{"formula": "amorphous InGaZnO4 (a-InGaZnO4)", "case": "O atom (bonded to 2 Ga and 1 Zn; 3.30 Å from the defect) at an O vacancy holding one H (charge -1; as H on metal; the missing O was bonded to 2 In, 1 Ga and 1 Zn; nearest metals In at 1.6 Å, In at 2.0 Å, Zn at 2.2 Å, Ga at 3.3 Å and Ga at 3.4 Å)", "xc": "DFT-r2SCAN", "remark": "such values missed their lab check; a learned potential made the glass; metals trap two of the electrons, and in HSE06 such forms are almost never as stable as charge +1", "oxygen-17 quadrupolar coupling C_Q [MHz]": 5.50, "quadrupole asymmetry parameter η": 0.39}
{"formula": "amorphous mixed oxide of indium, gallium and zinc in the atomic proportions 3:1:1", "case": "O atom (bonded to 2 In and 2 Zn at 1.88 to 2.26 Å), defect-free, quenched sample 3", "xc": "r²SCAN with semicore states", "remark": "such values missed their lab check; a learned potential made the glass", "oxygen-17 quadrupolar coupling C_Q [MHz]": 2.34}